First-principles data

* NaMoTl2F6 (Fm-3m), Sn atom occupying a Tl lattice site, 1 in 8: DFT-PBEsol (remark: doubtful: the cells may differ in a second way, such as a distortion that only some of them made, so their differences needn't come from the stated change) mean dopant-site bond length (CN = 12) 2.926 Å
* Ti2Si(10-10) (P-62m), 17.7 Å film: DFT (LDA) (remark: doubtful: it includes the strain energy of another functional's geometry) surface formation energy 2.65 J/m²
* WTi5C4Si2 (P3m1), Ga atom occupying a Si lattice site (next to 6 Ti), 1 in 8: DFT-HSE06 electronic DOS in a window of about ±0.4 eV centered on the Fermi energy 0.230 states/eV per atom
* CaMo6Se8 (R-3): DFT-HSE06 electronic DOS in a window of about ±0.4 eV centered on the Fermi energy 0.298 states/eV per atom
* Pd4Te5S3 (P3m1), neutral Te antisite on the S site (site 3 of 3), 36-atom cell, from the pure elements: r2SCAN+rVV10 energy of formation -0.38 eV
* W2MoS4Te2, neutral S vacancy defect (site 4 of 4) in a sheet, 27-atom cell: DFT-r2SCAN thickness d from the bottommost to the topmost atom 3.586 Å, average nearest-neighbor outward relaxation at the defect site -0.026 Å, maximum host-atom displacement 0.070 Å
* LiNbO2 (P6_3/mmc), Pb atom occupying a Nb lattice site, 1 in 8: DFT-r2SCAN unit-cell parameter a 2.960 Å, c lattice constant 10.48 Å, mean dopant-site bond length (CN = 6) 2.368 Å, per-atom volume change ΔV/V0 4.393 %
* Ti3VTe6 (R-3), neutral Ti vacancy defect (6-fold site), 30-atom cell: DFT-r2SCAN average nearest-neighbor outward relaxation at the defect site -0.044 Å, maximum host-atom displacement 0.096 Å
* RbSrCl3 (Pnma): PET-OMat-S (machine-learned potential) Hill shear modulus 8.21 GPa, aggregate Young's modulus Y (VRH) 21.57 GPa, Hill-averaged Poisson ratio 0.314, aggregate compressional wave velocity VP 3.364 km s⁻¹, polycrystalline shear wave velocity 1.751 km s⁻¹, Debye temperature ΘD from the average sound velocity 178.9 K
* HfTa3WC5 (I4mm): DFT-r2SCAN ΔEf -0.62 eV per atom
* HfZrNbN2 (R3m), B substituting for N (next to 3 Hf and 3 Zr), 7.14% B: SG4 electronic DOS in a window of about ±0.4 eV centered on the Fermi energy 0.371 states/eV per atom
* CdInPSe (R3m): DFT-HSE06 unit-cell parameter a 4.232 Å, c lattice constant 21.05 Å, mass per unit volume 5.146 g/cm3, nearest-neighbor distance averaged over all atoms 2.576 Å, minimum distance between any two atoms 2.546 Å
* Zr4AlAs (P4/mcc): DFT-PBEsol ΔEf -0.68 eV per atom
* wadsleyite (Mg2SiO4) (Imma), Ag substituting for Si, 1 in 8: rMS-RPBEl calculated largest gap near EF 3.637 eV, calculated ε(lowest unoccupied) − ε(highest occupied) 0.594 eV [lab value: undoped Mg2SiO4 (forsterite, olivine, Pnma): band gap = 8.8 eV (approximate)]
* HfTi4C5 (I4/m), Ta substituting for Ti, 1 in 12: DFT-PBEsol electronic DOS in a window of about ±0.4 eV centered on the Fermi energy 0.184 states/eV per atom
* Cs2GeBr3Cl2I (Cm): PET-OMat-S (machine-learned potential) volume per atom 38.4 Å³ per atom
* La2CuMn3Ge4 (P-4m2), neutral Ge antisite on the Mn site (site 3 of 3), 30-atom cell: DFT-r2SCAN average nearest-neighbor outward relaxation at the defect site 0.072 Å, maximum host-atom displacement 0.083 Å
* Rb2CdCl2Br2 (I4/mmm): DFT-HSE06 calculated minimum vertical band gap 4.245 eV
* BaAgBi (P-6m2), As atom occupying a Bi lattice site, 25% As: LAK electronic DOS in a window of about ±0.4 eV centered on the Fermi energy 0.114 states/eV per atom
* TiCoAs (Pnma): MS-B86bl (remark: doubtful: it includes the strain energy of another functional's geometry) ΔEf -0.84 eV per atom
* Ti2Ta5 (I4/mmm): EAM (force field) (remark: without LO-TO splitting) highest Γ-point phonon frequency 245 cm-1
* SrRu2O6 (P-31m), Al atom occupying an O lattice site, 16.7% Al: DFT-r2SCAN mean dopant-site bond length (CN = 2) 1.807 Å, per-atom volume change ΔV/V0 -0.037 %
* HfPt6Cu (P4/mmm), neutral Cu vacancy defect, 32-atom cell: DFT-PBEsol electronic DOS in a window of about ±0.4 eV centered on the Fermi energy 0.789 states/eV per atom
* ZrSnSe4 (Imm2), sheet, 2 layers: DFT (LDA) electronic DOS in a window of about ±0.2 eV centered on the Fermi energy 0.237 states/eV per atom